{"compound": "amorphous InGaZnO4 (cooled at 3 K/ps)", "system": "O atom (bonded to 2 In, 1 Ga and 1 Zn; 2.71 Å from the defect) at interstitial H (charge -1; as H on metal; nearest metals Zn at 1.6 Å, Zn at 1.9 Å, In at 2.5 Å, Zn at 2.7 Å and In at 2.8 Å)", "method": "r²SCAN", "remark": "such values missed their lab check; a learned potential made the glass; usually not the lowest form at this charge; includes a lasting rearrangement of the glass; the sign means little, as η is near 1", "¹⁷O quadrupolar coupling constant C_Q [MHz]": -2.41, "EFG asymmetry parameter η": 0.92}
{"compound": "adsorption system of CH2 on hydroxylated Al2O3(0001) (α phase), 15.3 bridging OH nm^-2", "system": "coverage 0.73 per nm², reacted: CH3 (with H from the surface, on O)", "method": "rev-vdW-DF2//r²SCAN+rVV10", "remark": "not checked against measurements; other products may be lower", "reactive chemisorption energy, gas-phase reference (negative = exothermic) [eV]": -4.06}
{"compound": "a-SiO2 with an OH site density of 4.1 sites/nm²", "system": "reaction O-H* + Zr(NMe2)4 → O-Zr(NMe2)3* + HNMe2 (Zr(NMe2)4 = tetrakis(dimethylamido)zirconium) at a full inhibitor layer of bis(dimethylamino)dimethylsilane (bound by SiMe2(NMe2)2 + H* → SiC4H12N* + C2H7N; 2.1 per nm²), 1.45 nm² supercell", "method": "r²SCAN+rVV10", "remark": "not checked against measurements; one patch of a glass that a learned potential made; the slab has a lower form", "transition-state energy relative to the separated reactants [eV]": -0.25, "activation energy E_a referenced to the adsorbed state [eV]": 0.48, "ΔE, separated reactants → adsorbed products [eV]": -1.33, "ΔE_r for non-interacting reactants going to non-interacting products [eV]": -0.80}
{"compound": "a-SiCN:H with 39 at.% H (modeled as Si36N22C28H54)", "system": "one H2O molecule, energetically preferred site in one glass model, centered 2.08 Å from the nearest atom of the unperturbed network, closest approach H–H at 1.69 Å, guest at rest", "method": "r²SCAN+rVV10", "remark": "the glass is a bond-switching model; for the intact gas, which may also react with the glass", "7th highest guest harmonic frequency in the frozen-host approximation [cm-1]": 140, "8th highest guest harmonic frequency in the frozen-host approximation [cm-1]": 120, "9th highest guest harmonic frequency in the frozen-host approximation [cm-1]": 70}
{"compound": "a free-standing (001) film of 6 cation layers cut from monoclinic (P21/c) HfO2", "system": "with 1 × (O added as a peroxide) on each face per 26 Å² cell", "method": "LDA on r²SCAN+rVV10 geometries", "remark": "not checked against measurements", "γ_surf (mean of both faces, relative to the crystal and free O2 at 0 K) [J/m2]": 1.7, "relative energy ΔE taking the bulk m-phase (P21/c) and isolated O2 at 0 K as zero [meV per cation]": 478.0, "adsorption energy per O atom as peroxide, relative to the bare film and O2 (negative if favorable) [eV]": -0.403, "absolute electrostatic potential energy difference between the vacuum regions on either side of the slab [eV]": 0.00}
{"compound": "silicon (Si)", "space_group": "Fd-3m", "system": "substitutional B on the Si site at the Lomer dislocation core, Burgers vector 1/2⟨110⟩, line along ⟨110⟩, glide plane (001), core structure: 5/7 ring, one defect per 15.4 Å of line", "method": "r²SCAN", "remark": "the crystal between the cell's cores is strongly sheared", "nearest-neighbor distance of B at the dislocation core, charge state -1 [Å]": 1.98, "Löwdin Q(B), core site, charge state -1 [e]": -0.86, "distance of the lowest-energy site from the dislocation core centre, charge state -1 [Å]": 4.0, "excess Voronoi volume of its most stable site in the clean dislocation core, for charge state -1 [%]": -10.9}
{"compound": "CHF3 adsorbed on bare C54-TiSi2(001)", "system": "coverage 0.64 per nm², intact", "method": "r²SCAN+rVV10", "remark": "the thin slab distorts; the surface is metastable, as it has a lower form", "shortest bond from adsorbate F to surface Ti [Å]": 2.29, "maximum adsorption-induced C–F bond length change [Å]": 0.052, "maximum adsorption-induced C–H bond length change [Å]": 0.000}
{"compound": "CH2C(C)C(C)CHO* → CH2C(C)C(C)CO* + H* on Ru(0001)", "method": "RPBE//rev-vdW-DF2", "activation energy (E_a) relative to the adsorbed reactant state [eV]": 0.58}